compound	space group	system	theory	remark	result
Al1 Cu1 Pd1 Rh1	F-43m, no. 216	12 GPa	HSE06 hybrid DFT	-	volume per atom 12.5 Å³/atom
TiVMoRuN2	C2	-	HSE06 hybrid DFT	-	calculated electronic band gap 0.00 eV
Co1 Si1 Zn1	P21/m, no. 11	in the unit cell of CoAlSi	DFT (PBEsol)	-	density of electronic states g(E) within roughly 0.2 eV on either side of the Fermi level 0.442 states/eV per atom
Ba4 Ge1 O8 Si1	Pmn21, no. 31	-	HSE06 hybrid DFT	-	calculated electronic band gap 6.07 eV
Au1 Cu3 Pd2	P4/mmm, no. 123	-	PET-OMAD-S (machine-learned potential)	without LO-TO splitting	top zone-centre optical mode 216 cm^-1
Al2 B1 P3	Imm2, no. 44	-	ωB97X	-	calculated Eg^dir 6.802 eV
Ba1 Ge1 Ir1 O6	P312, no. 149	-	HSEsol	not the ground state; without LO-TO splitting	top zone-centre optical mode 771 cm^-1
C2 V2 W1	R3m, no. 160	-	HSE06 hybrid DFT	-	calculated electronic band gap 0.00 eV
Bi1 Lu2 O6 Sb1	R3, no. 146	-	r2SCAN+rVV10	-	volume per atom 15.7 Å³/atom
Al2 P1 Sb1	Cm, no. 8	-	DFT (PBEsol)	doubtful	mean high-frequency relative permittivity 10.42; isotropically averaged refractive index n(λ → ∞) 3.228
Ir1 Ti7	Pm-3, no. 200	-	LAK	-	density of electronic states g(E) within roughly 0.2 eV on either side of the Fermi level 1.931 states/eV per atom
Cd4 Sn1 Te5	R-3m, no. 166	-	DFT (PBEsol)	-	E_f -0.28 eV per atom
Au3 Si1	I4/mcm, no. 140	in the unit cell of Ir3Si	DFT (PBEsol)	-	calculated electronic band gap 0.00 eV
NaAgO2	C2/m	-	r2SCAN meta-GGA	-	volume per atom 12.9 Å³/atom
Ag2 Cd1 Ir4 Mg5	I4/mmm, no. 139	-	HSE06 hybrid DFT	-	density of electronic states g(E) within roughly 0.4 eV on either side of the Fermi level 0.249 states/eV per atom; mixing enthalpy with respect to P4/mmm Mg3Ir2Ag and P4/mmm Cd3Ir2Ag 18.75 meV atom⁻¹
Ag2CdSiTe4	I-42m	-	r2SCAN meta-GGA	without LO-TO splitting	top zone-centre optical mode 346 cm^-1
Ba1 Hg4 In4 Sr3	Pm, no. 6	-	r2SCAN+SOC	-	calculated electronic band gap 0.00 eV
Hf1 O1 Te1	P4/nmm, no. 129	-	SevenNet-0 (machine-learned potential)	-	volume per atom 19.4 Å³/atom
Al2 Ir2 La1	I4/mmm, no. 139	-	r2SCAN meta-GGA	-	E_f -0.91 eV per atom
Al1 Zr1	Pnma, no. 62	-	DFT-LDA	-	density of electronic states g(E) within roughly 0.2 eV on either side of the Fermi level 0.484 states/eV per atom
Ba2LaAsO6	Fm-3m	-	SOGGA	-	compression modulus 142 GPa
Ta3 Zn2 Zr1	Fmm2, no. 42	-	DFT (PBEsol)	without LO-TO splitting	top zone-centre optical mode 284 cm^-1
Rh1 W3	Immm, no. 71	-	r2SCAN meta-GGA	-	calculated electronic band gap 0.00 eV
Hf2 N4 Ta3	P-3m1, no. 164	-	OFR2	-	density of electronic states g(E) within roughly 0.2 eV on either side of the Fermi level 0.330 states/eV per atom
B4 In1 P1 Sb4	I-4, no. 82	-	HSE06 hybrid DFT	-	calculated electronic band gap 1.28 eV
cobalt monoboride	P63/mmc, no. 194	-	DFT (PBEsol)	-	density of electronic states g(E) within roughly 0.2 eV on either side of the Fermi level 0.194 states/eV per atom; ⟨vF⟩ 5.384 10⁵ m/s; direction-averaged Drude plasma frequency 4.349 eV; ħω_p,ab 4.132 eV; c-axis Drude plasma frequency 4.755 eV; ρ × λ (directional average) 14.43 10⁻¹⁶ Ω m²
C3 W4	R3m, no. 160	-	HSE12	-	density of electronic states g(E) within roughly 0.2 eV on either side of the Fermi level 0.363 states/eV per atom
zincite (zinc oxide)	-	(10-10)-plane biaxial strain: -3%	PET-OMAD-S (machine-learned potential)	-	elastic strain energy 11.72 meV atom⁻¹; mean in-plane stress (negative in compression) -5.182 GPa
Mo1 O6 Ti1 V2	R3, no. 146	biaxially strained by +2.4% in the (11-20) plane, cell otherwise fixed	HSE06 hybrid DFT	doubtful	magnetization M 0.20 Bohr magnetons per atom
TiW2NbC4	Pmm2	-	r2SCAN meta-GGA	-	density of electronic states g(E) within roughly 0.2 eV on either side of the Fermi level 0.370 states/eV per atom
Ir1 Pt3	Pm-3m, no. 221	-	HSE06 hybrid DFT	-	density of electronic states g(E) within roughly 0.2 eV on either side of the Fermi level 0.963 states/eV per atom
Hf2 O1 Si1	P63/mmc, no. 194	(0001)-plane biaxial strain: +1.5%	SG4	doubtful	density of electronic states g(E) within roughly 0.2 eV on either side of the Fermi level 0.311 states/eV per atom